We ran rev-vdW-DF2 on the surface reaction chain-C6(ads) → CCCCC(ads) + C(ads) on Rh(211) (chain-C6: a chain of bare carbon atoms) (remark: this method missed its lab check) and found that its activation energy from the adsorbed reactant is 1.12 eV.